Simulation summary

VSbS3 (Pnma) was studied in r2SCAN+rVV10, where its shear modulus G equals 29.3 GPa, its Young's modulus equals 71.3 GPa, its Poisson coefficient equals 0.22, its volumetric mass density equals 4.34 g cm⁻³, its inverse volume compressibility equals 38.7 GPa and its universal anisotropy index A^U equals 1.1.
CrMnFe₂ intermetallic (P4mm, No. 99) was studied in r2SCAN, where its unscreened free-carrier plasma energy ħω_p equals 3.45 eV, its lowest bare plasma energy over all polarisations equals 3.28 eV, its lowest bulk plasmon energy equals 15.64 eV, its solar absorptance αs (opaque) equals 41 %, its daylight transmission at 10 nm thickness equals 19 % and its width of the energy range where the principal components of Re ε differ in sign equals 0.00 eV.
Within r2SCAN, Ca₃Au₅Ga₆ intermetallic (Pmmn, No. 59) is found to have a maximum ρλ over the transport axes of 35.6 ×10⁻¹⁶ Ω m².
Within r2SCAN, Mg2Ag (P-62m) is found to have an Ag 4d partial density of states at the Fermi level per eV per Ag atom of 0.023.
YBC (C2/m) was studied in r2SCAN, where its Vzz(Y) equals 3.45 ×10²¹ V/m², its EFG asymmetry (Y) equals 0.01, its Vzz(B) equals -2.91 ×10²¹ V/m², its EFG asymmetry (B) equals 0.02, its magnitude of the B quadrupole coupling constant equals 2.85 MHz and its maximum boron nuclear quadrupole resonance (NQR) frequency equals 1.43 MHz.
Within r2SCAN, Cm(SO₄)Cl (P2₁/c, No. 14) is found to have a computed direct band gap of 4.24 eV.
Within r2SCAN shifted to the HSE06 gap, calcium lead indium oxide (CaPbIn₂O₆) (R3, No. 146) is found to have a RI at 589 nm (polarization ⊥ c) of 2.20 and a nc(589 nm) of 2.14.
4H-aluminum nitride (P6₃mc, No. 186) was studied in r2SCAN, where its me* (DOS) equals 0.94 m₀, its 300 K effective density of conduction-band states NC equals 2.3e+19 per cm³, its gap to the next-higher conduction band equals 0.61 eV, its hole effective mass mh* equals 1.4 m₀, its density of states effective mass of holes equals 2.3 m₀ and its effective valence band density of states (300 K) equals 8.5e+19 per cm³.
Within r2SCAN, Mo₃CrRh₆ intermetallic (P2₁/m, No. 11) is found to have a volume per atom of 14 Å^3/atom.
CaSn₄ intermetallic (Cmcm, No. 63) was studied in r2SCAN, where its smallest tin–tin separation d_min equals 2.91 Å and its shortest Ca–Sn bond length equals 3.36 Å.
Within r2SCAN+U+rVV10, copper palladium chloride (Cu₃PdCl₈) (C2/m, No. 12) is found to have a convex hull distance ΔE_hull of 15 meV atom⁻¹ and a volumetric mass density of 3.67 g cm⁻³.
Within r2SCAN+U, barium tin molybdenum oxide (Ba₃Sn₂MoO₉) (C2/m, No. 12) is found to have a hole effective mass along the b axis of 3.2 m₀, a m*h,∥c of 5.0 m₀ and an a-axis hole mass mh,a of 14 m₀.
Within r2SCAN, CaNi₂Sn₂ intermetallic (C2/m, No. 12) is found to have a single-crystal elastic constant C46 of 4.4 GPa.
NiCuZn₄ intermetallic (C2/m, No. 12) was studied in r2SCAN, where its Vzz(Ni) equals -0.97 ×10²¹ V/m², its EFG asymmetry (Ni) equals 0.69, its magnitude of the Ni quadrupole coupling constant equals 3.81 MHz, its maximum nickel nuclear quadrupole resonance (NQR) frequency equals 2.05 MHz, its Vzz(Cu) equals -1.43 ×10²¹ V/m² and its EFG asymmetry (Cu) equals 0.14.
Within r2SCAN, lithium strontium ruthenium nitride (LiSr₂RuN₄) (P2₁/m, No. 11) is found to have a hole effective mass along the b axis of 1.7 m₀, an effective hole mass along a direction tilted 6° from the c axis of 8.2 m₀ and a hole effective mass at 6° from the normal to the bc plane of 32 m₀.
Within r2SCAN+rVV10, Cs2InAlSe4 (C2) is found to have an electron effective mass m* of 0.37 m₀.